Computed values

Calculations on NaSb3O4Br2 in Amm2 with r²SCAN with spin–orbit coupling yield a hole-band spin splitting of 13 meV, a spin splitting of the conduction band of 72 meV and a conduction-band spin-splitting constant α of 0.75 eV Å.

With r²SCAN+rVV10, we obtain for elpasolite Cs2NaScBr6 in Fm-3m, No. 225 a mean atomic volume of 33.1 Å3/atom.

With r2SCAN, we obtain for Zr4Rh12P in Im-3m, No. 229 a mean atomic volume of 15.2 Å3/atom.

With r2SCAN, we obtain for Ba2Au3SnGe4 in P-4m2, No. 115 a CIELAB lightness L* of 79, an a* value of -1, a CIELAB b* of 6 and a CIELAB chroma C* of 6.

With r2SCAN, we obtain for ScPt2 in C2/m, No. 12 a CIELAB lightness L* of 77, an a* value of 1, a CIELAB b* of 3 and a CIELAB chroma C* of 3.

With r2SCAN, we obtain for Y2ScMgN in P4/mmm, No. 123 a mean interband ε″ (800–2500 nm) of 18.

Calculations on Fe2CoAlC in P4/mmm with r2SCAN yield a K0 of 171 GPa.

Calculations on La2Pd3PtSb4 in P-4m2, No. 115 with r2SCAN yield a calculated band-gap energy (incl. SOC) of 0.00 eV.

With r2SCAN, we obtain for Rh5PdPt6 in Immm, No. 71 a N_4d(EF) of Rh in states/(eV·Rh atom) of 1.86, a N_4d(EF) of Pd in states/(eV·Pd atom) of 1.03 and a N_5d(EF) of Pt in states/(eV·Pt atom) of 1.17.

Calculations on K3Ag2VCl9 in P-3m1, No. 164 with r²SCAN+U+rVV10 yield a calculated VBM-to-CBM gap of the insulating spin channel of 1.13 eV.

Calculations on CuMgPdF6 in P4_2nm, No. 102 with r²SCAN+U yield an average Bader volume of Cu of 8.9 Å^3, an average Bader volume of Mg of 4.6 Å^3, an average Bader volume of Pd of 14.6 Å^3 and an average Bader volume of F of 13.3 Å^3.

Calculations on Cu3RuO6 in R-3, No. 148 with r2SCAN yield a magnetic moment per atom of 0.10 μB per atom.